Computed values

r2SCAN run on Cd2Hg3Se2Te3 (space group Cm, #8) finished: theoretical bandgap energy = 0.0 eV
r2SCAN+rVV10 run on AgIn3 (space group I4/mmm) finished: theoretical bandgap energy = 0.0 eV